Simulation summary

With DD-RSH-CAM, we obtain for Al<sub>2</sub>BP<sub>3</sub> (space group I-4m2) a calculated band gap E<sub>g</sub> of 1.69 eV.

With PBEsol, we obtain for Zn2IBr3 (space group P-4m2) a calculated band gap E<sub>g</sub> of 0.00 eV.

With HSE06, we obtain for In2SnPb (space group I-4m2) (+2% uniaxial strain along [010]) a calculated band gap E<sub>g</sub> of 0.00 eV.

With HSE12s, we obtain for chalcopyrite zinc tin diarsenide (+0.5% (001) biaxial strain) a calculated band gap E<sub>g</sub> of 0.79 eV. When unstrained ZnSnAs2 (I-42d) is measured, the band gap is 0.73 eV.

With r2SCAN+rVV10, we obtain for the Lu-Ir-Au compound LuIr<sub>4</sub>Au (space group F-43m) (at the lattice parameters of LuNi<sub>4</sub>Au) a calculated band gap E<sub>g</sub> of 0.00 eV.

Calculations on cubic antiperovskite Sr<sub>3</sub>GeO (space group Pm-3m) with r²SCAN (remark: doubtful: the gap is so narrow that the bands may be crossed or inverted) yield a calculated band gap E<sub>g</sub> of 0.11 eV.

Calculations on Ag2Zn (space group I4/mmm) (+2.4% biaxial strain in the (100) plane, other dimensions held) with HSE06 yield a calculated band gap E<sub>g</sub> of 0.00 eV.

With r²SCAN, we obtain for the V-Co compound V<sub>2</sub>Co<sub>3</sub> (space group I4/mmm) (pressure: 4 GPa) a calculated band gap E<sub>g</sub> of 0.00 eV.

With optB88-vdW, we obtain for calcium cobalt platinum nitride (Ca<sub>2</sub>CoPtN) (space group P4/mmm) a calculated band gap E<sub>g</sub> of 0.00 eV.

Calculations on zircon-type lutetium orthoarsenate with B3PW91 yield a calculated band gap E<sub>g</sub> of 6.04 eV.

With HISS, we obtain for HfRuI6 (space group P-31m) (+1.5% biaxial strain in the (0001) plane) a calculated band gap E<sub>g</sub> of 3.01 eV.

Calculations on the Ag-Cu-Al compound Ag<sub>2</sub>Cu<sub>3</sub>Al<sub>2</sub> (space group C2/m) (uniaxially strained by -1% along [001]) with r²SCAN yield a calculated band gap E<sub>g</sub> of 0.00 eV.